Calculated properties

Compound & Symmetry & System & Theory & Remark & Result \\
\hline
monoclinic HfO$_{2}$ & P2$_{1}$/c, monoclinic & La–Li complex (La$_{\mathrm{Hf}}$–Li$_{\mathrm{i}}$), charge +2, spin 1, about C1 symmetry, nucleus: O with 3 Hf at 2.11 to 2.26 Å, 1 O at 2.22 Å and 1 Li at 2.26 Å, 2.22 Å from the atom with the most spin & DD-PBE0 on HSE06 geometries & - & a$_{iso}$(¹⁷O) -30.4 MHz; ¹⁷O anisotropic hfi parameter (A∥ − a)/2 -33.8 MHz; ¹⁷O quadrupole coupling constant -6.98 MHz; site spin magnetisation (Voronoi-cell integration) 0.418 electrons \\
monoclinic ZrO2 & P21/c & Ru on Zr's site, charge 0, spin 1, about C1 symmetry, nucleus: O with 1 Ru at 1.89 Å and 2 Zr at 2.11 to 2.21 Å, 1.89 Å from the atom with the most spin & DD-PBE0 on HSE06 geometries & - & a$_{iso}$(¹⁷O) -5.69 MHz; ¹⁷O anisotropic hfi parameter (A∥ − a)/2 7.57 MHz; ¹⁷O quadrupole coupling constant -3.89 MHz; site spin magnetisation (Voronoi-cell integration) 0.172 electrons \\
corundum (Al$_{2}$O$_{3}$) & - & Pt interstitial (Pt$_{\mathrm{i}}$), charge -1, spin 1/2, about C1 symmetry, nucleus: O with 3 Al at 1.78 to 1.89 Å and 1 Pt at 2.24 Å, 2.24 Å from the atom with the most spin & HSE & this charge is never the stable one & a$_{iso}$(¹⁷O) -133 MHz; ¹⁷O anisotropic hfi parameter (A∥ − a)/2 -17.4 MHz; ¹⁷O quadrupole coupling constant -1.55 MHz; EFG asymmetry (V$_{xx}$ − V$_{yy}$)/V$_{zz}$ 0.46; site spin magnetisation (Voronoi-cell integration) 0.108 electrons; local s-channel spin population (PAW-sphere projection) 0.015 electrons \\
β-Ga$_{2}$O$_{3}$ & - & Ca–Ti complex (Ca$_{\mathrm{Ga}}$–Ti$_{\mathrm{Ga}}$), charge +1, spin 1/2, on the Ga site with 6 O at a mean 2.00 Å and the Ga site with 6 O at a mean 2.00 Å, about C1 symmetry, nucleus: O with 3 Ga at 1.84 to 1.97 Å, 2.79 Å from the atom with the most spin & PBEsol on HSE06 geometries & - & a$_{iso}$(¹⁷O) -11.0 MHz; ¹⁷O anisotropic hfi parameter (A∥ − a)/2 -18.1 MHz; ¹⁷O quadrupole coupling constant 3.18 MHz; site spin magnetisation (Voronoi-cell integration) 0.116 electrons \\